[optB88-vdW//rev-vdW-DF2] the reaction CHCHCCHC* → CHCCCHC* + H* on Si-terminated C49-TiSi2(021) (axes a < c < b) (remark: the same calculation in rev-vdW-DF2 missed its lab check; the saddle has no imaginary mode on a rigid slab): activation energy (Ea) relative to the adsorbed reactant state = 1.93 eV
[HSE06 ΔSCF] a-Al2O3 on bixbyite-type In2O3(001), added F atom (bonded to 2 In at 2.10 to 2.38 Å with an angle of 100°; 0.3 Å into the bixbyite In2O3 from the interface) at an O vacancy with added 2 F (charge 0; 0.8 Å into the amorphous Al2O3 from the interface) in a stack (remark: atoms' shifts narrowly missed their lab check; one small model of the interface; includes a wider rearrangement of the stack): core-level F 1s binding energy (from the valence band maximum of bixbyite In2O3, calibrated to one measured line) = 681.32 eV
[ωB97M-V//ωB97X-D3(BJ)] gas-phase dissociation SnMe4 → SnMe3 + CH3 (remark: not checked against measurements): energy required to break the bond at T = 0 K = 3.00 eV
[r²SCAN] reduced-density amorphous InGaZnO4 (ρ = 5.53 g cm⁻³), O atom (bonded to 1 In, 1 Ga and 1 Zn; to 2 In, 1 Ga and 1 Zn without the defect; 3.84 Å from the defect) at interstitial H (charge +1; as a hydroxyl; nearest metals Ga at 2.4 Å, In at 2.7 Å, Ga at 2.8 Å, Zn at 2.9 Å and Ga at 2.9 Å) (remark: such values missed their lab check; a learned potential made the glass): ¹⁷O C_Q = 3.83 MHz, electric field gradient asymmetry parameter = 0.34
[RPBE] •C≡Si_3 centre near the polar-face 4H-SiC/SiO2 interface, 0.8 Å into the 4H-SiC from interface 2, the C face, (000-1), of 4H-SiC against SiO2, total charge 0, reaction: C• + H2O → C-OH + H (remark: one path at one site in one model; the released atom ends up bonded, not free; an end point may not be fully relaxed; not checked against measurements): barrier height for the reverse reaction = 0.82 eV
[dielectric-dependent range-separated hybrid r2SCAN] N-for-O substitution in a freestanding monolayer of BiOCl (remark: a further charge may be stable): lowest-energy charge state for a mid-gap Fermi level = -1 e, upper end of the range of stable charges = 2 e, most negative stable charge state = -1 e
[r2SCAN+rVV10] Si dangling bond with three Si back-bonds near the SiO2/Si0.75Ge0.25(001) interface, the Si0.75Ge0.25 strained to Si, 0.8 Å into the Si0.75Ge0.25 from interface 2, total charge 0, reaction: Si-H + H2O → Si-OH + H2 (remark: one path at one site in one model; not checked against measurements): energy of the initial state with respect to a lone neutral passivated site and a free H2O molecule = 0.03 eV, energy of the transition state with respect to a lone neutral passivated site and a free H2O molecule = 1.25 eV, relative energy of the final state (zero = neutral passivated site alone + H2O gas) = -0.16 eV
[r2SCAN+rVV10] one Li atom on free-standing pristine monolayer 1H-WSe2, at 4% biaxial tension (remark: this method missed its lab check): binding energy at the most stable site, relative to the free atom (positive = bound) = 1.82 eV, energy of the transition state for crossing the sheet, with the free atom as zero = 0.63 eV, most favourable site energy per Li atom relative to bulk Li = -0.20 eV, energy of the penetration transition state referenced to bulk Li = 2.25 eV